First-principles data

Q: What does HSE06 hybrid DFT give for H at an interstitial site complexed with a P-site vacancy in zinc-blende GaP (F-43m) (charge -1, spin 1/2, about Cs symmetry, nucleus: P with 4 Ga at 2.35 to 2.42 Å, 5.78 Å from the atom with the most spin, mean of 2 alike) (remark: the isotropic part lacks core polarization)?
A: The smallest-magnitude principal value of the ³¹P hyperfine tensor is 65.7 MHz, the ³¹P principal hyperfine coupling constant (intermediate in magnitude) is 66.6 MHz and the ³¹P HFC A<sub>zz</sub> (principal value of largest magnitude) is 94.1 MHz.